DFT results

| crystal | space group | system | functional | volume [Å³ per atom] |
|---|---|---|---|---|
| Ga2At3 | I41/amd | +0.75% biaxial strain in the (110) plane | PBEsol | 35.0 |